1. a-InGaZnO$_4$ (cooling rate 270 K/ps), Zn atom (bonded to 4 O at 1.94 to 2.01 Å), pristine, quenched model 5: r2SCAN with semicore states (remark: such values missed their lab check; a learned potential made the glass) quadrupole coupling C_Q of ⁶⁷Zn 18.0 MHz